When CuCs₅As₂ (space group R3̄m) is calculated with PBEsol, the bulk modulus K is 17 GPa.

When Zn₃Cu₂PtHf₃ (space group P6̄2m) is calculated with PBEsol, the bulk modulus K is 149 GPa.